DFT results

We ran r2SCAN on TmMnC in P4_2/mmc, no. 131 (remark: 4f moments left out) and found that its largest local moment is 2.84 Bohr magnetons, its magnetic polarization J is 0.00 T, its magnitude of the spin polarisation of the Fermi-level density of states is 0.00 % and its energetic preference for ferromagnetism over the lowest-lying alternative ordering is -152 meV per magnetic atom.